The reaction [C4H11O3Si]* + Mo(CO)6 → [C4H11O3Si]Mo(CO)5* + CO at a full inhibitor layer of butyltrihydroxysilane (bound by Si(nBu)(OH)3 → SiC4H11O3* + ½ H2; 5.6 per nm²) on bare TiN(100) (1.78 nm² cell, gas at 10 Pa) was studied in transition-state theory on r²SCAN+rVV10 (remark: not checked against measurements; from a constrained structure, not a true saddle; with estimated vibrations), where its Arrhenius activation energy for reaction from the adsorbed state (250 °C) equals 6.38 eV, its log10 of the prefactor of the reaction from the adsorbed state in s⁻¹ at 250 °C equals 10.6, its log10 of the rate constant from the adsorbed state in s⁻¹ at 250 °C equals -50.8 and its log10 of the probability of reaction per gas-surface collision at 250 °C equals -65.3. Within r²SCAN+rVV10, the reaction AlH3(NMe3) → AlH3* + NMe3* (AlH3(NMe3) = trihydrido(trimethylamine)aluminium) at a full inhibitor layer of butanethiol (bound by BuSH → C4H9S* + ½ H2; 6.1 per nm²), less one molecule per cell, on clean Cu(111) (surface cell area 1.48 nm²) is found to have a Bader charge on the reacting Al atom in the transition state of 2.26 e and a Bader charge on the reacting N atom in the transition state of -1.07 e. The reaction MoF6 → MoF5* + F* at a full inhibitor layer of butanethiol (bound by BuSH → C4H9S* + ½ H2; 6.1 per nm²) on bare W(110) (1.48 nm² cell, gas at 10 Pa) was studied in transition-state theory on optB88-vdW//r²SCAN+rVV10 (remark: not checked against measurements; each molecule is taken to wait as the bound ion; from a constrained structure, not a true saddle; other bonds change too; the inhibitors move aside, over an unknown barrier; the top may be a constrained point on the way into the layer; with estimated vibrations), where its log kb (base 10, backward reaction, s⁻¹) at 400 °C equals -1.9 and its log10 of the probability of reaction per gas-surface collision at 400 °C equals -9.1. Tetrakis(dimethylamido)hafnium adsorbed on a full inhibitor layer of aniline (bound by aniline + OH* → C6H6N* + H2O; 4.6 per nm²), less one molecule per cell, on hydroxylated monoclinic HfO2(-111) surface with 2.3 terminal and 2.3 bridging OH groups per nm² (surface cell area 1.31 nm²) was studied in HSE06-D3(BJ)//r²SCAN+rVV10 (remark: not checked against measurements), where its molecular adsorption energy, E(surface + molecule) − E(surface) − E(molecule) equals -0.80 eV.